Computed values

[DD-RSH-CAM] H4MgNa2 in I4/mmm: calculated DD-RSH-CAM minimum direct gap minus fundamental gap = 0.55 eV
[DD-RSH-CAM with spin-orbit coupling] O5Pa2S2Zr in P3m1: calculated DD-RSH-CAM minimum direct gap minus fundamental gap = 0.32 eV
[DD-RSH-CAM with spin-orbit coupling] B2MgSe4 in I-4: calculated DD-RSH-CAM minimum direct gap minus fundamental gap = 0.00 eV
[DD-RSH-CAM with spin-orbit coupling] ClPSr2 in R-3m: calculated DD-RSH-CAM minimum direct gap minus fundamental gap = 0.18 eV
[DD-RSH-CAM with spin-orbit coupling] AlH4InRb2 in Pmma: calculated DD-RSH-CAM minimum direct gap minus fundamental gap = 0.00 eV
[DD-RSH-CAM with spin-orbit coupling] In2Se4Si in I222: calculated DD-RSH-CAM minimum direct gap minus fundamental gap = 0.40 eV
[DD-RSH-CAM with spin-orbit coupling] Ag2CaGeS4 in Pmn21: calculated DD-RSH-CAM minimum direct gap minus fundamental gap = 0.10 eV
[DD-RSH-CAM] LiO3P in C2221: calculated DD-RSH-CAM minimum direct gap minus fundamental gap = 0.02 eV
[DD-RSH-CAM with spin-orbit coupling] C3K2O9Tl4 in Cm: calculated DD-RSH-CAM minimum direct gap minus fundamental gap = 0.13 eV
[DD-RSH-CAM] MgF2·4H2O in C2/m: calculated DD-RSH-CAM minimum direct gap minus fundamental gap = 0.00 eV
[DD-RSH-CAM] magnesite (CMgO3) in R-3c: calculated DD-RSH-CAM minimum direct gap minus fundamental gap = 0.39 eV
[DD-RSH-CAM with spin-orbit coupling] AsBa2I in R-3m: calculated DD-RSH-CAM minimum direct gap minus fundamental gap = 0.00 eV
[DD-RSH-CAM] Al2BH12Li3 in Pnma: calculated DD-RSH-CAM minimum direct gap minus fundamental gap = 0.06 eV
[DD-RSH-CAM with spin-orbit coupling] F2IKRb in I4/mmm: calculated DD-RSH-CAM minimum direct gap minus fundamental gap = 0.00 eV
[DD-RSH-CAM with spin-orbit coupling] wurtzite-stannite Cu2S4SiZn: calculated DD-RSH-CAM minimum direct gap minus fundamental gap = 0.00 eV
[DD-RSH-CAM with spin-orbit coupling] defect chalcopyrite Al2HgS4: calculated DD-RSH-CAM minimum direct gap minus fundamental gap = 0.09 eV